{"formula": "CH₃CH(CH₃)OH* → CH₃CH(CH₃)O* + H* on Mo(110) precovered with 2.9 (CH₃)₃CN/nm²", "case": "periodic surface cell of 1.75 square nanometres", "xc": "harmonic transition-state theory on optB88-vdW//rev-vdW-DF2", "remark": "the same calculation in rev-vdW-DF2 missed its lab check on clean surfaces' barriers; any barrier to entering the layer is left out; may be too fast, as any rise to the separated fragments isn't counted", "log10 of the reaction probability per collision from the gas (300 °C, if the layer doesn't block it)": -0.7}
{"formula": "step CH₃CH₂I* → CH₂CH₂I* + H* on hfac-precovered Ru(0001) (1.3 hfac/nm²)", "case": "1.59 nm² cell, hfac: hexafluoroacetylacetonate", "xc": "harmonic transition-state theory on rev-vdW-DF2", "remark": "this method missed its lab check on clean surfaces' barriers; any barrier to entering the layer is left out; may be too fast, as any rise to the separated fragments isn't counted; a reactant or product has no intact minimum; further bonds break past the saddle", "log10 of the reaction probability per collision from the gas (300 °C, if the layer doesn't block it)": 0.0}